Calculated properties

SnSi2Ge3 (P3m1), Fe substituting for Sn, 1 in 4 / DFT-PBEsol / lattice constant a: 3.959 Å / lattice constant c: 9.990 Å / mean distance from the doped site to its 4 nearest neighbours: 2.295 Å / change in volume per atom: -4.022 %